Calculated properties

We ran r²SCAN on Nb4Ru4Ir in I4/mmm and found that its electronic density of states N(EF) with SO coupling is 0.61 per eV per atom and its SOC-corrected cohesive energy is 6.54 eV per atom.
When BaMg₂IrIn in #123 is calculated with r²SCAN, the electronic density of states N(EF) with SO coupling is 0.45 per eV per atom.
When LaTh₃S₄ in #65 is calculated with r²SCAN, the electronic density of states N(EF) with SO coupling is 0.52 per eV per atom.
We ran r²SCAN on Ba₂IrPtZn₆ in #225 and found that its electronic density of states N(EF) with SO coupling is 0.23 per eV per atom.
When U3TiGe5 in P63/mcm is calculated with r²SCAN, the electronic density of states N(EF) with SO coupling is 1.03 per eV per atom.
When YbVO₃ in #2 is calculated with r2SCAN+U, the electronic density of states N(EF) with SO coupling is 0.67 per eV per atom.
We ran r2SCAN+rVV10 on ReOBr₄ in #87 and found that its electronic density of states N(EF) with SO coupling is 0.41 per eV per atom.
We ran r²SCAN on Ni₃Pt₁₂Cu in #123 and found that its electronic density of states N(EF) with SO coupling is 1.13 per eV per atom and its SOC-corrected cohesive energy is 5.05 eV per atom.
When Au3Ge2Bi2 in C2/m is calculated with r2SCAN+rVV10, the electronic density of states N(EF) with SO coupling is 0.31 per eV per atom.
We ran r²SCAN on Mg₃RhBi in #51 and found that its electronic density of states N(EF) with SO coupling is 0.27 per eV per atom.
When Np2Pu3NbN6 in C2/m is calculated with r²SCAN, the electronic density of states N(EF) with SO coupling is 0.45 per eV per atom.
When WRh in #123 is calculated with r²SCAN, the electronic density of states N(EF) with SO coupling is 0.44 per eV per atom and the SOC-corrected cohesive energy is 6.57 eV per atom.
We ran r2SCAN+rVV10 on Pr₃TiSb₅ in #193 and found that its electronic density of states N(EF) with SO coupling is 0.35 per eV per atom.
When CuAu₅Si in #123 is calculated with r²SCAN, the electronic density of states N(EF) with SO coupling is 0.30 per eV per atom.
We ran r²SCAN on BaIr2In2 in I4/mmm and found that its electronic density of states N(EF) with SO coupling is 0.47 per eV per atom.
We ran r²SCAN on Y₂TaB₆ in #191 and found that its electronic density of states N(EF) with SO coupling is 0.20 per eV per atom and its SOC-corrected cohesive energy is 6.58 eV per atom.
When Pd₅Bi₄ in #12 is calculated with r²SCAN, the electronic density of states N(EF) with SO coupling is 0.46 per eV per atom.
When WIrPt in Imm2 is calculated with r²SCAN, the electronic density of states N(EF) with SO coupling is 0.60 per eV per atom and the SOC-corrected cohesive energy is 6.65 eV per atom.
When La₃MgIr₈ in #160 is calculated with r²SCAN, the electronic density of states N(EF) with SO coupling is 0.79 per eV per atom and the SOC-corrected cohesive energy is 6.00 eV per atom.
When Nb₂AuC in #166 is calculated with r²SCAN, the electronic density of states N(EF) with SO coupling is 0.53 per eV per atom.
We ran r²SCAN on Ti₁₂SnBi₃ in #47 and found that its electronic density of states N(EF) with SO coupling is 0.72 per eV per atom.
When Ta₃V₂W₄ in #164 is calculated with r²SCAN, the electronic density of states N(EF) with SO coupling is 0.88 per eV per atom and the SOC-corrected cohesive energy is 6.94 eV per atom.
We ran r²SCAN on IrB in #129 and found that its electronic density of states N(EF) with SO coupling is 0.29 per eV per atom and its SOC-corrected cohesive energy is 6.50 eV per atom.
We ran r²SCAN on Pd2HfIn in Fm-3m and found that its electronic density of states N(EF) with SO coupling is 0.53 per eV per atom.
We ran r2SCAN+rVV10 on PaOICl in #160 and found that its electronic density of states N(EF) with SO coupling is 0.10 per eV per atom.
We ran r²SCAN on ZrMoSb₄ in #8 and found that its electronic density of states N(EF) with SO coupling is 0.08 per eV per atom.
We ran r²SCAN on SrYPt₄ in #216 and found that its electronic density of states N(EF) with SO coupling is 0.82 per eV per atom.
We ran r²SCAN on Rb₂PaU₃O₁₂ in #166 and found that its electronic density of states N(EF) with SO coupling is 0.49 per eV per atom.
We ran r²SCAN on V2AuGa in P4/mmm and found that its electronic density of states N(EF) with SO coupling is 0.35 per eV per atom.
We ran r²SCAN on MgIrCuIn in F-43m and found that its electronic density of states N(EF) with SO coupling is 0.39 per eV per atom.
We ran r2SCAN+rVV10 on K₂PaNpSe₄ in #10 and found that its electronic density of states N(EF) with SO coupling is 0.45 per eV per atom.
When Ba₂AuZn₄Al₃ in #115 is calculated with r²SCAN, the electronic density of states N(EF) with SO coupling is 0.42 per eV per atom.